First-principles data

TiPdAl intermetallic (P6₃/mmc), (10-10) surface plane, film 15.4 angstroms in thickness
functional: MS-B86bl
DOS within ~0.2 eV of EF: 0.843 states/eV per atom

manganese(II) hexafluorotitanate (R-3), neutral missing fluorine atom, 32-atom supercell
functional: r²SCAN
calculated widest gap in the density of states around EF: 1.327 eV
calculated gap between the highest occupied and lowest unoccupied levels: 0.000 eV

Ru₅Rh₇ intermetallic (P2/m), neutral missing rhodium atom (next to 10 Rh and 2 Ru), 24-atom supercell
functional: r²SCAN
mean outward displacement of first-shell atoms from the defect site: -0.017 angstrom
largest host-atom relaxation distance: 0.028 angstrom

Ba₂CN₂I₂ (C2/m), neutral carbon-on-iodine antisite, 28-atom supercell
functional: LDA
total spin moment per cell: 3 μB
maximum local spin moment: 2.598 μB

InAsS₃, neutral missing sulfur atom (next to 1 As and 2 In) in a sheet, 20-atom host supercell, chemical potentials taken from the elemental phases
functional: HSE06
remark: doubtful: it includes the strain energy of another functional's geometry
formation energy E_f: 1.38 eV

Hf3ZrSe3Te5 (P3m1), Bi substituting for Te (site 1 of 5), 1 in 20
functional: HSE06+D3(BJ)
DOS within ~0.4 eV of EF: 0.156 states/eV per atom

Pb₅SnTe₆ (lead tin telluride) (C2/m), (0 1 0) surface plane, film 13.6 angstroms in thickness
functional: HSE06
ionisation energy: 4.78 eV

CaNi2O5 (Pmmn), (100) surface, 3.6 Å film
functional: HSE06
remark: doubtful: it includes the strain energy of another functional's geometry
surface energy γ: 0.50 J/m²

ZrCoZn intermetallic (P-62m)
functional: PBEsol
lowest zone-center optical phonon frequency (negative if imaginary): 111.4 cm⁻¹

RbNaPtF6 (P312), neutral F interstitial, 27-atom cell
functional: r²SCAN
total spin moment per cell: 1 μB
maximum local spin moment: 0.283 μB

Ta₃W₂ intermetallic (I4/mmm), neutral tantalum-on-tungsten antisite, 25-atom cell, W-rich growth conditions
functional: r²SCAN
formation energy E_f: 0.43 eV

In₄Al₂P₃Sb₂As (R3)
functional: HSE06
calculated energy gap: 0.46 eV